hydroxylated monoclinic HfO2(-111), with 2.3 terminal OH and 2.3 bridging OH per nm², C atom (in C11H19O2; bonded to 4 C; one of 2 alike) of reacted 2,2,6,6-tetramethyl-3,5-heptanedione (enol) (split into C11H19O2 (on Hf) and H (on O)), coverage 0.57 per nm² by HSE06 ΔSCF on r2SCAN+rVV10 geometries (remark: its lab check passed, but had no case like this; other products may be lower) -> core-level C 1s binding energy (from the vacuum level of the adsorbate-free surface, calibrated to one measured line) 290.65 eV